DFT results

| formula | space group | system | theory | remark | result |
|---|---|---|---|---|---|
| WMoO6 | R3 | (02-21) surface | r2SCAN meta-GGA | - | surface energy 0.68 J/m2 |
| Li2O2 | P-6 | - | r2SCAN meta-GGA | - | electronic permittivity 2.75; lowest optical vibration 89 cm⁻¹; highest vibration at Γ, with the longitudinal shift 880 cm⁻¹; polar coupling factor 1/ε∞ − 1/ε0 0.255 |
| Zn2GaPN4 | I-4 | - | r2SCANh | without LO-TO splitting | highest zone-center phonon 903 cm-1 |
| CaGa2AlON3 | P63mc | temperature: 300 | Boltzmann equation in r2SCAN | - | mean lattice thermal conductivity at 300 K by the Boltzmann equation in r2SCAN 46.56 W/(m K); lattice thermal conductivity in r2SCAN at 300 K in the worst direction 28.1 W/(m K); ratio of the best direction's lattice thermal conductivity to the worst's at 300 K by the Boltzmann equation in r2SCAN 1.98; mean width of the phonons, as a share of their frequency, at 300 K by the Boltzmann equation in r2SCAN 0.50 %; share of the lattice thermal conductivity that is tunnelling between modes at 300 K by the Boltzmann equation in r2SCAN 0.00 % |